When vacancy-mediated migration of Mn in V2N (space group P-31m) (on V's site, paired with a vacancy of V) is calculated with RPBE on r2SCAN geometries, the magnetic moment of Mn (at the transition state) is 0.67 μB.

We ran RPBE on r2SCAN geometries on a Mn-for-Mo substitution (MnMo) in MoP (space group P-6m2) and found that its magnetic moment of Mn is 2.28 μB.